Si–O bond cleavage in Si(OH)3-OSi(OH)3 (SiO2 cluster model) by two HF molecules in aqueous solution, extra explicit H2O: 3, etchant: 1 mol/L, preassociated, mechanism: associative
functional: PBE0-D3(BJ)/SMD//B3LYP-D4
remark: this method missed its lab check; the change with temperature is unreliable
log10 of the pseudo-first-order Eyring rate constant per bond in s⁻¹ at 80 °C and 1 mol/L preassociated etchant: 3.5